Simulation summary

Formula; Symmetry; Theory; Result
Mn3Ni4Be2Tl; I4/mmm; r2SCAN+rVV10; "maximum local moment m_max 3.73 Bohr magnetons; saturation magnetisation μ_0M_s 0.00 T; magnitude of the spin polarization at the Fermi level 0.0 %; energy of the lowest non-ferromagnetic order relative to the ferromagnetic state -157.3 meV per magnetic atom"
Na2RaSiO4; I-42m; PBEsol; magnetic moment 0.0 μ_B/atom
RbMnF4; P2_1/c; r2SCAN; theoretical band-gap energy 1.6 eV
UNi2Si2; I4/mmm; PBE; "crystallographic density Dx 9.18 g/cm^3; decomposition energy ΔEd (compound minus competing phases) -73 meV atom⁻¹; cohesive energy of the solid 5.59 eV atom⁻¹; electronic density of states at the Fermi level N(EF) 1.10 per eV per atom"
BaAlO2I; C222_1; r2SCAN+rVV10; "shear modulus G 25 GPa; Young's modulus 61 GPa"
Ba2NiNbO6; R-3m; r2SCAN+U; magnetic moment 0.0 μ_B/atom
CsBaF3; R3c; HSE06; theoretical minimum direct energy gap 7.71 eV
cesium platinide (Cs2Pt); P6_3/mmc; HSE06; theoretical minimum direct energy gap 2.59 eV
CoRhO2; R-3m; r2SCAN; "shear modulus G 123 GPa; Young's modulus 317 GPa"
NaCuMnSe2; P6_3mc; r2SCAN; average volume per atom 21 Å^3/atom
Mg2CoH6; Fm-3m; r2SCAN; magnetic moment 0.1 μ_B/atom
TaV6Ir; Pm-3; r2SCAN; average volume per atom 14 Å^3/atom
Sr3AsCl3; Pm-3m; r2SCAN; theoretical minimum direct energy gap 2.00 eV
rutile tin dioxide; -; DD-r2SCANH with spin-orbit coupling; difference between the lowest direct and fundamental band gaps (E_dir − Eg) in DD-r2SCANH 0.00 eV
Ba2CO4; Pnma; r2SCAN; enthalpy of formation -2.5 eV atom⁻¹
Sc(OH)2Br; P-3m1; r2SCAN+rVV10; enthalpy of formation -2.0 eV atom⁻¹